Calculated properties

An O atom (bonded to 3 In and 1 Zn; 3.54 Å from the defect) at interstitial H (charge +1; as a hydroxyl; nearest metals In at 2.5 Å, Ga at 2.5 Å, In at 2.6 Å, In at 2.7 Å and Zn at 2.8 Å) in amorphous mixed oxide of indium, gallium and zinc in the atomic proportions 3:1:2 was studied in r²SCAN (remark: not checked against measurements; a learned potential made the glass; without the cell's charged background, about 0.2 eV higher per unit of positive charge; with the core hole its sign may differ), where its initial-state oxygen 1s core-electron binding energy minus its mean value in the film without defects equals 0.21 eV and its initial-state O 1s core-level shift (CLS) from the same atom's binding energy in the pristine structure equals 0.00 eV. Within r²SCAN, an O atom (bonded to 3 In; to 4 In without the defect; 2.41 Å from the defect) at an O vacancy holding one H (charge +1; as H on metal; the missing O was bonded to 2 In, 1 Ga and 1 Zn; nearest metals Ga at 1.9 Å, Zn at 2.1 Å, In at 2.3 Å, In at 2.7 Å and In at 3.2 Å) in amorphous mixed oxide of indium, gallium and zinc in the atomic proportions 3:2:1 (remark: not checked against measurements; a learned potential made the glass; without the cell's charged background, about 0.2 eV higher per unit of positive charge; with the core hole its sign may differ) is found to have an initial-state oxygen 1s core-electron binding energy minus its mean value in the film without defects of -0.06 eV and an initial-state O 1s core-level shift (CLS) from the same atom's binding energy in the pristine structure of 0.18 eV. An O atom (bonded to 1 In and 2 Zn; to 1 In and 3 Zn without the defect; 3.28 Å from the defect) at interstitial H (charge -1; as H on metal; nearest metals Zn at 1.7 Å, In at 1.9 Å, Zn at 2.9 Å, Zn at 3.4 Å and Ga at 3.5 Å) in amorphous In-Ga-Zn oxide (In:Ga:Zn = 2:1:3) was studied in r²SCAN (remark: not checked against measurements; a learned potential made the glass; usually not the lowest form at this charge; includes a lasting rearrangement of the glass; without the cell's charged background, about 0.2 eV higher per unit of positive charge; with the core hole its sign may differ), where its initial-state oxygen 1s core-electron binding energy minus its mean value in the film without defects equals -0.93 eV and its initial-state O 1s core-level shift (CLS) from the same atom's binding energy in the pristine structure equals -0.25 eV. An O atom (bonded to 3 In and 1 Ga; to 2 In and 1 Ga without the defect; 3.38 Å from the defect) at an O vacancy with one H 2.1 Å away (charge -1; as H on metal; the missing O was bonded to 3 In and 1 Zn; the metals nearest to the vacant site are Zn at 1.7 Å, In at 1.7 Å, In at 2.1 Å, In at 2.6 Å and Zn at 3.6 Å) in amorphous mixed oxide of indium, gallium and zinc in the atomic proportions 2:1:2 was studied in r²SCAN (remark: not checked against measurements; a learned potential made the glass; it may ionize in a larger cell; metals trap two of the electrons, and in HSE06 such forms are almost never as stable as charge +1; without the cell's charged background, about 0.2 eV higher per unit of positive charge; with the core hole its sign may differ), where its initial-state oxygen 1s core-electron binding energy minus its mean value in the film without defects equals 0.34 eV and its initial-state O 1s core-level shift (CLS) from the same atom's binding energy in the pristine structure equals 0.07 eV. An O atom (bonded to 3 Ga; 2.53 Å from the defect) at interstitial H (charge -1; as a hydroxyl; nearest metals Ga at 2.4 Å, Ga at 2.4 Å, Ga at 2.7 Å, Zn at 2.8 Å and Ga at 3.1 Å) in amorphous Ga-Zn oxide (Ga:Zn = 2:1) was studied in r²SCAN (remark: not checked against measurements; a learned potential made the glass; metals trap two of the electrons; includes a lasting rearrangement of the glass; without the cell's charged background, about 0.2 eV higher per unit of positive charge; with the core hole its sign may differ), where its initial-state oxygen 1s core-electron binding energy minus its mean value in the film without defects equals 0.19 eV and its initial-state O 1s core-level shift (CLS) from the same atom's binding energy in the pristine structure equals 0.12 eV. Within r²SCAN, an O atom (bonded to 3 Ga and 1 Zn; 3.95 Å from the defect) at an O vacancy (charge 0; the missing O was bonded to 3 Ga; nearest metals Ga at 1.5 Å, Ga at 1.6 Å, Ga at 2.3 Å, Ga at 3.4 Å and Ga at 3.4 Å) in a-Ga-Zn-O (cation ratio Ga:Zn = 5:1) (remark: not checked against measurements; a learned potential made the glass; with the core hole its sign may differ) is found to have an initial-state oxygen 1s core-electron binding energy minus its mean value in the film without defects of -0.11 eV and an initial-state O 1s core-level shift (CLS) from the same atom's binding energy in the pristine structure of -0.05 eV. Within r²SCAN, an O atom (neighbours Ga at 1.81 Å (which has 4 O), Ga at 1.87 Å (4 O), Zn at 1.92 Å (4 O); 2.65 Å from the defect) at an O vacancy (charge 0; the missing O was bonded to 1 In, 2 Ga and 1 Zn; nearest metals In at 1.6 Å, Ga at 1.7 Å, Ga at 2.3 Å, Zn at 2.8 Å and Ga at 3.4 Å) in amorphous mixed oxide of indium, gallium and zinc in the atomic proportions 2:3:1 (remark: not checked against measurements; a learned potential made the glass; with the core hole its sign may differ) is found to have an initial-state oxygen 1s core-electron binding energy minus its mean value in the film without defects of 0.51 eV and an initial-state O 1s core-level shift (CLS) from the same atom's binding energy in the pristine structure of 0.41 eV. An O atom (bonded to 3 In and 2 Zn; 3.31 Å from the defect) at an O vacancy holding one H (charge +1; as H on metal; the missing O was bonded to 3 In; nearest metals In at 1.9 Å, In at 2.3 Å, In at 2.6 Å, Zn at 3.3 Å and Zn at 3.3 Å) in a-In-Zn-O (cation ratio In:Zn = 1:1) was studied in r²SCAN (remark: not checked against measurements; a learned potential made the glass; includes a lasting rearrangement of the glass; without the cell's charged background, about 0.2 eV higher per unit of positive charge; with the core hole its sign may differ), where its initial-state oxygen 1s core-electron binding energy minus its mean value in the film without defects equals -0.04 eV and its initial-state O 1s core-level shift (CLS) from the same atom's binding energy in the pristine structure equals 0.10 eV. An O atom (bonded to 3 In; to 2 In and 1 Ga without the defect; 3.30 Å from the defect) at interstitial H (charge -1; as H on metal; nearest metals Zn at 1.6 Å, Ga at 1.7 Å, Zn at 3.0 Å, Ga at 3.2 Å and In at 3.3 Å) in amorphous InGaZnO₄ cooled from the melt at 3 K/ps was studied in r²SCAN (remark: not checked against measurements; a learned potential made the glass; usually not the lowest form at this charge; without the cell's charged background, about 0.2 eV higher per unit of positive charge; with the core hole its sign may differ), where its initial-state oxygen 1s core-electron binding energy minus its mean value in the film without defects equals -0.37 eV and its initial-state O 1s core-level shift (CLS) from the same atom's binding energy in the pristine structure equals 0.02 eV. An O atom (bonded to 1 Ga and 2 Zn; 2.77 Å from the defect) at an O vacancy with one H 2.3 Å away (charge -1; as H on metal; the missing O was bonded to 1 Ga and 3 Zn; the metals nearest to the vacant site are Zn at 1.3 Å, Ga at 1.5 Å, Zn at 2.0 Å, Zn at 2.4 Å and Zn at 3.5 Å) in a-Ga-Zn-O (cation ratio Ga:Zn = 1:5) was studied in r²SCAN (remark: not checked against measurements; a learned potential made the glass; metals trap two of the electrons, and in HSE06 such forms are almost never as stable as charge +1; without the cell's charged background, about 0.2 eV higher per unit of positive charge; with the core hole its sign may differ), where its initial-state oxygen 1s core-electron binding energy minus its mean value in the film without defects equals -0.47 eV and its initial-state O 1s core-level shift (CLS) from the same atom's binding energy in the pristine structure equals -0.10 eV. An O atom (bonded to 3 Ga; 3.81 Å from the defect) at an O vacancy (charge +2; the missing O was bonded to 4 Ga; nearest metals Ga at 2.1 Å, Ga at 2.1 Å, Ga at 2.3 Å, Ga at 2.4 Å and Ga at 3.1 Å) in Ga₂O₃ with an amorphous structure was studied in r²SCAN (remark: not checked against measurements; a learned potential made the glass; without the cell's charged background, about 0.2 eV higher per unit of positive charge; with the core hole its sign may differ), where its initial-state oxygen 1s core-electron binding energy minus its mean value in the film without defects equals -0.10 eV and its initial-state O 1s core-level shift (CLS) from the same atom's binding energy in the pristine structure equals 0.52 eV. An O atom (bonded to 1 In, 1 Ga and 1 Zn; 1.79 Å from the defect) at interstitial H (charge +1; as a hydroxyl; nearest metals Ga at 2.5 Å, In at 2.6 Å, In at 2.6 Å, In at 2.9 Å and In at 3.1 Å) in amorphous mixed oxide of indium, gallium and zinc in the atomic proportions 5:1:3 was studied in r²SCAN (remark: not checked against measurements; a learned potential made the glass; without the cell's charged background, about 0.2 eV higher per unit of positive charge; with the core hole its sign may differ), where its initial-state oxygen 1s core-electron binding energy minus its mean value in the film without defects equals -0.09 eV and its initial-state O 1s core-level shift (CLS) from the same atom's binding energy in the pristine structure equals 0.40 eV. Within r²SCAN, an O atom (neighbours In at 2.12 Å (which has 5 O), In at 2.19 Å (6 O), In at 2.20 Å (6 O), In at 2.24 Å (6 O)) in amorphous In-Ga-Zn oxide (In:Ga:Zn = 2:1:1) (defect-free, quenched sample 8) (remark: not checked against measurements; a learned potential made the glass) is found to have an initial-state oxygen 1s core-electron binding energy minus its mean value in the film without defects of -0.04 eV. Within r²SCAN, an O atom (neighbours Zn at 1.89 Å (which has 3 O), Zn at 1.89 Å (4 O), Zn at 1.90 Å (4 O); 3.46 Å from the defect) at an O vacancy with one H 2.2 Å away (charge -1; as H on metal; the missing O was bonded to 4 Zn; the metals nearest to the vacant site are Zn at 1.6 Å, Zn at 1.6 Å, Zn at 1.9 Å, Zn at 2.3 Å and Zn at 3.4 Å) in a-In-Zn-O (cation ratio In:Zn = 1:5) (remark: not checked against measurements; a learned potential made the glass; it may ionize in a larger cell; metals trap two of the electrons, and in HSE06 such forms are almost never as stable as charge +1; without the cell's charged background, about 0.2 eV higher per unit of positive charge; with the core hole its sign may differ) is found to have an initial-state oxygen 1s core-electron binding energy minus its mean value in the film without defects of -0.65 eV and an initial-state O 1s core-level shift (CLS) from the same atom's binding energy in the pristine structure of -0.86 eV. Within r²SCAN, an O atom (bonded to 3 In and 1 Ga; 3.01 Å from the defect) at an O vacancy (charge +2; the missing O was bonded to 3 In and 1 Zn; nearest metals In at 2.2 Å, In at 2.4 Å, Zn at 2.7 Å, In at 2.7 Å and Zn at 2.9 Å) in amorphous In-Ga-Zn oxide (In:Ga:Zn = 3:1:1) (remark: not checked against measurements; a learned potential made the glass; without the cell's charged background, about 0.2 eV higher per unit of positive charge; with the core hole its sign may differ) is found to have an initial-state oxygen 1s core-electron binding energy minus its mean value in the film without defects of 0.48 eV and an initial-state O 1s core-level shift (CLS) from the same atom's binding energy in the pristine structure of 0.17 eV. Within r²SCAN, an O atom (bonded to 2 Ga and 1 Zn; 3.45 Å from the defect) at an O vacancy with one H 4.0 Å away (charge -1; as H on metal; the missing O was bonded to 1 Ga and 2 Zn; the metals nearest to the vacant site are Zn at 1.4 Å, Zn at 1.7 Å, Ga at 2.1 Å, Ga at 3.1 Å and Zn at 3.2 Å) in a-Ga-Zn-O (cation ratio Ga:Zn = 1:2) (remark: not checked against measurements; a learned potential made the glass; metals trap two of the electrons, and in HSE06 such forms are almost never as stable as charge +1; without the cell's charged background, about 0.2 eV higher per unit of positive charge; with the core hole its sign may differ) is found to have an initial-state oxygen 1s core-electron binding energy minus its mean value in the film without defects of 0.37 eV and an initial-state O 1s core-level shift (CLS) from the same atom's binding energy in the pristine structure of 0.05 eV. An O atom (bonded to 1 Ga and 3 Zn; 3.16 Å from the defect) at interstitial H (charge +1; as a hydroxyl; nearest metals Zn at 2.5 Å, Ga at 2.5 Å, Ga at 2.5 Å, Ga at 2.6 Å and Zn at 2.8 Å) in a-Ga-Zn-O (cation ratio Ga:Zn = 1:1) was studied in r²SCAN (remark: not checked against measurements; a learned potential made the glass; includes a lasting rearrangement of the glass; without the cell's charged background, about 0.2 eV higher per unit of positive charge; with the core hole its sign may differ), where its initial-state oxygen 1s core-electron binding energy minus its mean value in the film without defects equals 0.03 eV and its initial-state O 1s core-level shift (CLS) from the same atom's binding energy in the pristine structure equals -0.18 eV. An O vacancy holding two H (charge +2) in amorphous In-Ga-Zn oxide (In:Ga:Zn = 4:1:1) was studied in r²SCAN (remark: not checked against measurements; a learned potential made the glass; without the cell's charged background, about 0.2 eV higher per unit of positive charge; with the core hole its sign may differ; some sites aren't minima in HSE06; some sites include a lasting rearrangement of the glass), where its initial-state ΔEB(O 1s) (mean for non-hydroxyl O within 4 Å of the defect, referenced to the same atoms in the defect-free cell, averaged over 7 sites) equals 0.19 eV, its ΔBE(O 1s) (initial state, with defect minus without for the same atoms, mean over non-OH O at r ≤ 4 Å from the defect, min over 7 sites) equals 0.09 eV and its initial-state ΔEB(O 1s) (mean for non-hydroxyl O within 4 Å of the defect, referenced to the same atoms in the defect-free cell, highest of 7 sites) equals 0.24 eV. Within r²SCAN, an O atom (bonded to 3 Ga; 3.14 Å from the defect) at an O vacancy holding two H (charge 0; as two H on metals; the missing O was bonded to 2 In and 2 Ga; nearest metals Ga at 2.2 Å, Ga at 2.2 Å, In at 2.3 Å, In at 2.8 Å and In at 3.4 Å) in a-In-Ga-O (cation ratio In:Ga = 1:1) (remark: not checked against measurements; a learned potential made the glass; with the core hole its sign may differ) is found to have an initial-state oxygen 1s core-electron binding energy minus its mean value in the film without defects of 0.36 eV and an initial-state O 1s core-level shift (CLS) from the same atom's binding energy in the pristine structure of 0.17 eV. An O atom (bonded to 4 In; 3.89 Å from the defect) at an O vacancy (charge +2; the missing O was bonded to 3 In and 1 Ga; nearest metals In at 2.2 Å, Ga at 2.2 Å, In at 2.3 Å, In at 2.5 Å and In at 3.3 Å) in amorphous In-Ga oxide (In:Ga = 3:1) was studied in r²SCAN (remark: not checked against measurements; a learned potential made the glass; the structure isn't a minimum in HSE06; without the cell's charged background, about 0.2 eV higher per unit of positive charge; with the core hole its sign may differ), where its initial-state oxygen 1s core-electron binding energy minus its mean value in the film without defects equals 0.21 eV and its initial-state O 1s core-level shift (CLS) from the same atom's binding energy in the pristine structure equals 0.30 eV. An O atom (bonded to 2 Ga and 1 Zn; 3.31 Å from the defect) at an O vacancy with one H 2.1 Å away (charge -1; as H on metal; the missing O was bonded to 1 In, 1 Ga and 1 Zn; the metals nearest to the vacant site are Zn at 1.5 Å, Ga at 1.6 Å, In at 2.4 Å, Ga at 3.1 Å and Zn at 3.3 Å) in amorphous mixed oxide of indium, gallium and zinc in the atomic proportions 1:3:2 was studied in r²SCAN (remark: not checked against measurements; a learned potential made the glass; the structure isn't a minimum in HSE06; metals trap two of the electrons, and in HSE06 such forms are almost never as stable as charge +1; without the cell's charged background, about 0.2 eV higher per unit of positive charge; with the core hole its sign may differ), where its initial-state oxygen 1s core-electron binding energy minus its mean value in the film without defects equals 0.27 eV and its initial-state O 1s core-level shift (CLS) from the same atom's binding energy in the pristine structure equals 0.13 eV. Within r²SCAN, an O atom (bonded to 3 Ga; 2.63 Å from the defect) at interstitial H (charge -1; as H on metal; nearest metals Ga at 1.5 Å, In at 2.5 Å, Ga at 2.6 Å, Ga at 3.1 Å and In at 3.4 Å) in a-In-Ga-O (cation ratio In:Ga = 2:1) (remark: not checked against measurements; a learned potential made the glass; usually not the lowest form at this charge; includes a lasting rearrangement of the glass; without the cell's charged background, about 0.2 eV higher per unit of positive charge; with the core hole its sign may differ) is found to have an initial-state oxygen 1s core-electron binding energy minus its mean value in the film without defects of -0.10 eV and an initial-state O 1s core-level shift (CLS) from the same atom's binding energy in the pristine structure of 0.38 eV. An O atom (bonded to 1 In and 3 Zn; 3.73 Å from the defect) at interstitial H (charge -1; as a hydroxyl; nearest metals Zn at 2.3 Å, Zn at 2.7 Å, Zn at 2.7 Å, Ga at 2.8 Å and In at 2.8 Å) in amorphous mixed oxide of indium, gallium and zinc in the atomic proportions 1:1:4 was studied in r²SCAN (remark: not checked against measurements; a learned potential made the glass; metals trap two of the electrons, and in HSE06 such forms are almost never as stable as charge +1; includes a lasting rearrangement of the glass; without the cell's charged background, about 0.2 eV higher per unit of positive charge; with the core hole its sign may differ), where its initial-state oxygen 1s core-electron binding energy minus its mean value in the film without defects equals -0.13 eV and its initial-state O 1s core-level shift (CLS) from the same atom's binding energy in the pristine structure equals -0.10 eV. An O atom (bonded to 4 In; 3.05 Å from the defect) at an O vacancy (charge 0; the missing O was bonded to 2 In and 1 Zn; nearest metals In at 1.2 Å, In at 2.1 Å, Zn at 2.2 Å, Zn at 3.1 Å and In at 3.4 Å) in a-In-Zn-O (cation ratio In:Zn = 5:1) was studied in r²SCAN (remark: not checked against measurements; a learned potential made the glass; with the core hole its sign may differ), where its initial-state oxygen 1s core-electron binding energy minus its mean value in the film without defects equals 0.26 eV and its initial-state O 1s core-level shift (CLS) from the same atom's binding energy in the pristine structure equals 0.10 eV.